* In$_{3}$PAs$_{2}$ (I$\bar{4}$m2, #119): r²SCAN energy relative to the C2221 order 1.566 meV/atom